## amorphous In-Ga-Zn-O (In:Ga:Zn = 2:1:2), O atom (bonded to 2 In and 1 Ga; 3.49 Å from the defect) at an O vacancy holding two H (charge +2; as one H on metal and a hydroxyl; the missing O was bonded to 2 In and 1 Zn; nearest metals In at 1.8 Å, Zn at 2.5 Å, Zn at 2.7 Å, In at 2.8 Å and Zn at 3.2 Å)
r²SCAN results
remark: not checked against measurements; a learned potential made the glass; the structure isn't a minimum in HSE06; includes a lasting rearrangement of the glass; without the cell's charged background, about 0.2 eV higher per unit of positive charge; with the core hole its sign may differ
O 1s binding energy shift without final-state effects, relative to the O average in the defect-free film: 0.42 eV
O 1s binding energy shift in the initial-state approximation, relative to the same atom without the defect: 0.01 eV

## amorphous gallium-zinc oxide (2:1 Ga:Zn), O atom (bonded to 2 Ga and 1 Zn; 3.32 Å from the defect) at interstitial H (charge -1; as H on metal; nearest metals Ga at 1.6 Å, Ga at 2.5 Å, Zn at 2.6 Å, Ga at 2.9 Å and Ga at 3.1 Å)
r²SCAN results
remark: not checked against measurements; a learned potential made the glass; usually not the lowest form at this charge; without the cell's charged background, about 0.2 eV higher per unit of positive charge; with the core hole its sign may differ
O 1s binding energy shift without final-state effects, relative to the O average in the defect-free film: -0.04 eV
O 1s binding energy shift in the initial-state approximation, relative to the same atom without the defect: -0.08 eV

## amorphous indium-zinc oxide (5:1 In:Zn), O atom (bonded to 3 In and 1 Zn; 3.17 Å from the defect) at an O vacancy holding one H (charge -1; as H on metal; the missing O was bonded to 3 In; nearest metals In at 1.7 Å, In at 2.0 Å, In at 2.3 Å, In at 2.9 Å and Zn at 3.4 Å)
r²SCAN results
remark: not checked against measurements; a learned potential made the glass; the structure isn't a minimum in HSE06; it may ionize in a larger cell; metals trap two of the electrons, and in HSE06 such forms are almost never as stable as charge +1; without the cell's charged background, about 0.2 eV higher per unit of positive charge; with the core hole its sign may differ
O 1s binding energy shift without final-state effects, relative to the O average in the defect-free film: -0.22 eV
O 1s binding energy shift in the initial-state approximation, relative to the same atom without the defect: -0.28 eV

## amorphous In-Ga-Zn-O (In:Ga:Zn = 3:2:1), O atom (bonded to 4 In; 3.08 Å from the defect) at an O vacancy holding one H (charge -1; as H on metal; the missing O was bonded to 2 In and 1 Ga; nearest metals In at 1.9 Å, In at 2.1 Å, Ga at 2.4 Å, Ga at 3.3 Å and Ga at 3.4 Å)
r²SCAN results
remark: not checked against measurements; a learned potential made the glass; it may ionize in a larger cell; metals trap two of the electrons, and in HSE06 such forms are almost never as stable as charge +1; without the cell's charged background, about 0.2 eV higher per unit of positive charge; with the core hole its sign may differ
O 1s binding energy shift without final-state effects, relative to the O average in the defect-free film: 0.06 eV
O 1s binding energy shift in the initial-state approximation, relative to the same atom without the defect: 0.08 eV

## a-InGaZnO₄ model prepared by cooling at 3 K/ps, O atom (bonded to 4 In; 3.84 Å from the defect) at an O vacancy holding one H (charge +1; as H on metal; the missing O was bonded to 2 In and 2 Zn; nearest metals Zn at 1.9 Å, In at 2.0 Å, Zn at 2.3 Å, In at 2.4 Å and Ga at 3.4 Å)
r²SCAN results
remark: not checked against measurements; a learned potential made the glass; without the cell's charged background, about 0.2 eV higher per unit of positive charge; with the core hole its sign may differ
O 1s binding energy shift without final-state effects, relative to the O average in the defect-free film: 0.45 eV
O 1s binding energy shift in the initial-state approximation, relative to the same atom without the defect: 0.04 eV

## amorphous In-Ga-Zn-O (In:Ga:Zn = 1:2:1), O atom (bonded to 1 In, 2 Ga and 1 Zn; 3.35 Å from the defect) at an O vacancy holding two H (charge +2; as one H on metal and a hydroxyl; the missing O was bonded to 2 In, 1 Ga and 1 Zn; nearest metals Zn at 2.0 Å, In at 2.2 Å, In at 2.3 Å, Ga at 2.5 Å and In at 3.4 Å)
r²SCAN results
remark: not checked against measurements; a learned potential made the glass; without the cell's charged background, about 0.2 eV higher per unit of positive charge; with the core hole its sign may differ
O 1s binding energy shift without final-state effects, relative to the O average in the defect-free film: 0.12 eV
O 1s binding energy shift in the initial-state approximation, relative to the same atom without the defect: 0.03 eV

## amorphous In-Ga-Zn-O (In:Ga:Zn = 3:1:2), O atom (bonded to 4 In; 2.94 Å from the defect) at an O vacancy (charge 0; the missing O was bonded to 3 In and 1 Ga; nearest metals In at 1.5 Å, Ga at 1.8 Å, In at 2.3 Å, In at 2.4 Å and Zn at 3.0 Å)
r²SCAN results
remark: not checked against measurements; a learned potential made the glass; it may ionize in a larger cell; with the core hole its sign may differ
O 1s binding energy shift without final-state effects, relative to the O average in the defect-free film: 0.11 eV
O 1s binding energy shift in the initial-state approximation, relative to the same atom without the defect: 0.15 eV

## amorphous gallium-zinc oxide (1:1 Ga:Zn), O atom (bonded to 1 Ga and 2 Zn; 3.85 Å from the defect) at interstitial H (charge +1; as a hydroxyl; nearest metals Ga at 2.4 Å, Zn at 2.6 Å, Ga at 3.2 Å, Zn at 3.4 Å and Zn at 3.6 Å)
r²SCAN results
remark: not checked against measurements; a learned potential made the glass; includes a lasting rearrangement of the glass; without the cell's charged background, about 0.2 eV higher per unit of positive charge; with the core hole its sign may differ
O 1s binding energy shift without final-state effects, relative to the O average in the defect-free film: -0.36 eV
O 1s binding energy shift in the initial-state approximation, relative to the same atom without the defect: 0.23 eV

## amorphous indium-zinc oxide (1:2 In:Zn), O atom (bonded to 4 Zn; 3.16 Å from the defect) at interstitial H (charge -1; as a hydroxyl; nearest metals In at 2.4 Å, Zn at 2.5 Å, Zn at 2.5 Å, In at 2.6 Å and Zn at 3.4 Å)
r²SCAN results
remark: not checked against measurements; a learned potential made the glass; it may ionize in a larger cell; metals trap two of the electrons, and in HSE06 such forms are almost never as stable as charge +1; without the cell's charged background, about 0.2 eV higher per unit of positive charge; with the core hole its sign may differ
O 1s binding energy shift without final-state effects, relative to the O average in the defect-free film: 0.28 eV
O 1s binding energy shift in the initial-state approximation, relative to the same atom without the defect: 0.08 eV

## amorphous In-Ga-Zn-O (In:Ga:Zn = 1:3:2), O atom (bonded to 1 In, 1 Ga and 1 Zn; 2.73 Å from the defect) at an O vacancy with one H 2.1 Å away (charge -1; as H on metal; the missing O was bonded to 1 In, 1 Ga and 1 Zn; the metals nearest to the vacant site are Zn at 1.5 Å, Ga at 1.6 Å, In at 2.4 Å, Ga at 3.1 Å and Zn at 3.3 Å)
r²SCAN results
remark: not checked against measurements; a learned potential made the glass; the structure isn't a minimum in HSE06; metals trap two of the electrons, and in HSE06 such forms are almost never as stable as charge +1; without the cell's charged background, about 0.2 eV higher per unit of positive charge; with the core hole its sign may differ
O 1s binding energy shift without final-state effects, relative to the O average in the defect-free film: -0.07 eV
O 1s binding energy shift in the initial-state approximation, relative to the same atom without the defect: 0.01 eV

## amorphous indium-gallium oxide (1:5 In:Ga), O atom (neighbours Ga at 1.94 Å (which has 3 O), Ga at 1.94 Å (5 O), In at 2.12 Å (6 O); 3.54 Å from the defect) at an O vacancy (charge 0; the missing O was bonded to 3 Ga; nearest metals Ga at 1.9 Å, Ga at 2.2 Å, Ga at 2.4 Å, Ga at 2.6 Å and Ga at 3.9 Å)
r²SCAN results
remark: not checked against measurements; a learned potential made the glass; with the core hole its sign may differ
O 1s binding energy shift without final-state effects, relative to the O average in the defect-free film: -0.61 eV
O 1s binding energy shift in the initial-state approximation, relative to the same atom without the defect: -0.80 eV

## amorphous Ga-Zn oxide (Ga:Zn = 5:1), O atom (bonded to 3 Ga; 2.79 Å from the defect) at an O vacancy holding one H (charge +1; as H on metal; the missing O was bonded to 3 Ga; nearest metals Ga at 1.6 Å, Ga at 1.9 Å, Ga at 2.3 Å, Ga at 3.2 Å and Ga at 3.6 Å)
r²SCAN results
remark: not checked against measurements; a learned potential made the glass; includes a lasting rearrangement of the glass; without the cell's charged background, about 0.2 eV higher per unit of positive charge; with the core hole its sign may differ
O 1s binding energy shift without final-state effects, relative to the O average in the defect-free film: 0.29 eV
O 1s binding energy shift in the initial-state approximation, relative to the same atom without the defect: 0.31 eV